Computed values

According to RPBE, a Si dangling bond (backed by three Si, a centre of the Pb family) near the interface of SiO2 on Si(001) (model 2) (1.2 Å into the Si from interface 2, total charge 0, reaction: Si• + H2 → Si-H + H) (remark: one path at one site in one model; the released atom ends up bonded, not free; the same calculation in HSE06 missed its lab check) has a relative energy of the initial state (zero: separated neutral dangling bond and H2 gas molecule) of 0.62 eV, a transition-state energy, E_TS, with the bare neutral dangling bond and H2 in the gas phase as the energy zero of 0.95 eV, a final-state energy relative to the isolated neutral dangling bond and gas-phase H2 of 0.51 eV and a ΔE_rxn (separated reactants → separated products) of 1.36 eV.